[PBEsol] Mo3Ir in Pm-3n, #223, Cd substitutional on Ir, substituted fraction x = 1/8: density of states within about 0.4 eV of the Fermi energy = 1.020 states/eV per atom
[HSE06] Ba2LaTi3O9 in P2/m, #10, Hf substitutional on Ti (site 2 of 2), substituted fraction x = 1/6: density of states within about 0.4 eV of the Fermi energy = 0.204 states/eV per atom
[r²SCAN+D3(BJ)] Zr2InAl in I-4m2, #119, vanadium substitutional on Zr (site 1 of 2), substituted fraction x = 1/18: density of states within about 0.4 eV of the Fermi energy = 0.564 states/eV per atom
[r²SCAN+rVV10] Sr2PbGe2 in Cmmm, #65, neutral Pb-site vacancy, 30 atoms per supercell: density of states within about 0.4 eV of the Fermi energy = 0.393 states/eV per atom
[HSE06] Ba7YAu2Ga2 in I4/mmm, #139, two solute atoms near each other: density of states within about 0.4 eV of the Fermi energy = 0.819 states/eV per atom
[revTPSS] AlB2-type CrB2 in P6/mmm, Al substituting for Cr, 12.5% Al: density of states within about 0.4 eV of the Fermi energy = 0.448 states/eV per atom, DOS spin polarization near EF = 35.76 %, M_tot per cell = 10.93 μB, maximum site-projected spin moment = 1.697 μB
[LDA] Cu3Au-type Pt3Sn, Au substitutional on Sn, substituted fraction x = 1/8: density of states within about 0.4 eV of the Fermi energy = 0.518 states/eV per atom
[PBEsol] Ca4AuAg2In in R-3m, #166: density of states within about 0.4 eV of the Fermi energy = 0.592 states/eV per atom
[PBEsol] Zr3AlO in Cmcm, neutral Al vacancy, 30-atom cell: density of states within about 0.4 eV of the Fermi energy = 0.667 states/eV per atom
[mBEEF] NbMoAlC in P63mc, Cr substituting for Mo, 1 in 8: density of states within about 0.4 eV of the Fermi energy = 0.460 states/eV per atom
[optPBE-vdW] AuCu5Sn4Bi2 in P3m1, #156, Sb substitutional on Bi (next to 6 Cu), substituted fraction x = 1/6: density of states within about 0.4 eV of the Fermi energy = 0.415 states/eV per atom
[WC] NbTa4Mo in P-1, #2: density of states within about 0.4 eV of the Fermi energy = 1.062 states/eV per atom
[HSE06] Pd4Al in P213, #198: density of states within about 0.4 eV of the Fermi energy = 0.352 states/eV per atom
[HSE12s] CaZrP2 in R-3m, Sc substituting for Zr, 1 in 7: density of states within about 0.4 eV of the Fermi energy = 0.149 states/eV per atom
[r²SCAN+rVV10] TaW3S5Te3 in Pm, #6, neutral antisite Ta on the Te sublattice (site 2 of 3), 24 atoms per supercell: density of states within about 0.4 eV of the Fermi energy = 0.157 states/eV per atom
[HSE06] W3Cr2N5 in P-6m2, #187: density of states within about 0.4 eV of the Fermi energy = 0.557 states/eV per atom